Computed values

Compound & Case & Method & Remark & Result \\
\hline
clean Ge(001)-(2×1) apart from the reaction site & reaction NH2* → NH* + H* (decomposition of an adsorbed fragment; the group's H moves to a surface Ge atom that is three or more bonds from its site, and its N atom bonds to a surface Ge atom that is bonded to its site) at the two atoms of one dimer (Ge-NH2 and Ge-H), lateral cell area of 2.56 nm² & transition-state theory on rev-vdW-DF2//r²SCAN+rVV10 & r2SCAN+rVV10 missed its lab check on barriers & log10(k/s⁻¹) at 300 °C -1.8; log10(k/s⁻¹) at 400 °C 0.2; log10(k/s⁻¹) at 500 °C 1.8 \\
α-cristobalite SiO$_2$(101) with single silanols (one OH per surface Si) at 4.9 per nm² & reaction O-Cr(acac)2* + H2O → O-Cr(OH)(acac)* + Hacac (co-reactant's ligand exchange; following O-H* + Cr(acac)3 → O-Cr(acac)2* + Hacac; the grafted Cr is bonded to one O and one OH of the surface), lateral cell area of 1.63 nm² & transition-state theory on r²SCAN+rVV10 & this method missed its lab check on barriers; a lower path may exist; the products lie above the transition state; the saddle may be that of another motion & lg(k/s⁻¹), adsorbed state → TS, at 300 °C 2.9; lg(k/s⁻¹), adsorbed state → TS, at 400 °C 4.3 \\
Si(100)-(2×1):Cl with one Cl per dimer atom & etch step Cl(g) → Cl (on the site's own Si), with the surface's Ge-Si parted (the first reaction of Cl• near the Si-Si back bond of (*Ge)(*Si)SiCl2; once the site has reacted with 1 Cl2; Ge in place of one of the site's Si neighbours), 1.18 nm² slab model & transition-state theory on r²SCAN+rVV10 & this method missed its lab check on barriers; another bond may react more easily; includes the strain of a crowded layer; semilocal DFT tends to lower or remove radicals' barriers & log₁₀[k(25 °C)/s⁻¹] for reaction from the adsorbed complex 10.7; log₁₀[k(250 °C)/s⁻¹] for reaction from the adsorbed complex 11.3; log₁₀[k(600 °C)/s⁻¹] for reaction from the adsorbed complex 11.6 \\
(0001) face of β-Si$_3$N$_4$ bearing 6.0 NH$_2$ and 6.0 NH per 100 Å² & reaction Al-N-H* + AlCl3 → Al-N-AlCl2* + HCl (next cycle's ligand exchange; following N-H* + AlMe3 → N-AlMe2* + CH4 and then N-AlMe2* + NH3 → N-AlMe(NH2)* + CH4 and then N-AlMe(NH2)* + NH3 → N-Al(NH2)2* + CH4; the grafted Al is bonded to one N and two NH2 of the surface), lateral cell size 1.50 nm² & transition-state theory on r²SCAN+rVV10 & this method missed its lab check on barriers; the products lie above the transition state & log10(k$_f$/s⁻¹) at 100 °C starting from the adsorbed pre-reaction complex 1.5; log10(k$_f$/s⁻¹) at 200 °C starting from the adsorbed pre-reaction complex 3.8; log10(k$_f$/s⁻¹) at 300 °C starting from the adsorbed pre-reaction complex 5.3; log10(k$_f$/s⁻¹) at 400 °C starting from the adsorbed pre-reaction complex 6.3 \\